First-principles data

Task: estimate the r2SCAN on r2SCAN+rVV10 geometries result for a surface Zn atom (bonded to 2 F and O, and to Cl of the adsorbate; 1.2 Å below the adsorbate-free surface's top heavy atom) beside reacted SiMe3Cl (split into C3H9Si (on F) and Cl (on Zn)) on fluorinated ZnO(10-10) surface of wurtzite, 11.9 F per nm² (coverage 0.75 per nm²) (remark: the surface is metastable, as it has a lower form; other products may be lower).
Answer: ground-state QTAIM charge of Zn 1.41 e and Q_Bader of Zn (final state, incl. core-hole charge) 2.00 e

Q: What does DFT (r2SCAN) give for interstitial zinc diffusion in zirconium monocarbide (space group Fm-3m, #225)?
A: The net Bader charge of the Zn atom in the transition state is 0.31 e, the Zn magnetic moment at the saddle point is 0 μ_B, the saddle-point relaxation volume is 19.5 Å³, the closest Zn-C contact in the saddle-point configuration is 1.86 angstrom and the closest Zn-Zr contact in the saddle-point configuration is 2.23 angstrom.

Q: What does DFT (r2SCAN) give for vacancy-mediated migration of zinc in ruthenium monosilicide (space group Pm-3m, #221) (on Si's site, paired with a vacancy of Si)?
A: The net Bader charge of the Zn atom in the transition state is 0.37 e, the Zn magnetic moment at the saddle point is 0 μ_B, the saddle-point relaxation volume is 1.1 Å³ and the closest Zn-Ru contact in the saddle-point configuration is 2.30 angstrom.

Task: estimate the r2SCAN on r2SCAN+rVV10 geometries result for a Zn atom (in C2H5Zn; bonded to C, and to O and Ge of the surface) of reacted ZnEt2 (split into C2H5Zn (on Ge and O) and C2H5 (on Si)) on (OH + H)/Si0.5Ge0.5(100) (Si–OH and Ge–H on each dimer, alternate sides of the row) (coverage 0.82 per nm²) (remark: one random arrangement of the alloy; other products may be lower).
Answer: ground-state QTAIM charge of Zn 0.68 e, Q_Bader of Zn (final state, incl. core-hole charge) 1.07 e and gain in QTAIM electron population of the adsorbate due to the core hole (exaggerates the charge transfer) 0.43

Task: estimate the DFT (r2SCAN) result for zinc substituting for silicon (Zn_Si) in palladium silicide (space group P-62m, #189) (the lowest of the inequivalent sites).
Answer: net Bader charge of zinc 0.45 e, magnetic moment on the Zn atom 0 μ_B, relaxation volume 2.3 Å³ and closest Zn-Pd contact 2.51 angstrom

Q: What does DFT (r2SCAN) give for Zn_Ru substitutional defect in amorphous Ru50Ta50 (mean over sites) (remark: a learned potential made the glass)?
A: The Zn Bader charge is -0.20 e, the Bader atomic volume of Zn is 12.7 Å³, the magnetic moment on Zn is 0 μ_B and the nearest-neighbor distance of Zn is 2.51 angstrom.

Task: estimate the DFT (r2SCAN) result for Zn on Cu's site next to a vacancy of Cu in Cu2O (space group Pn-3m) (charge 0, atom: Zn with 4 O at 2.02 Å, part of the defect).
Answer: Zn Bader charge q (ground state) 1.27 e

Q: What does DFT (r2SCAN) give for an added Zn atom in NiSi (space group Pnma) (having taken the site of one Ni, which it pushed off)?
A: The net Bader charge of zinc is 0.29 e, the magnetic moment on the Zn atom is 0 μ_B, the relaxation volume is 18.9 Å³, the closest Zn-Si contact is 2.40 angstrom and the closest Zn-Ni contact is 2.42 angstrom.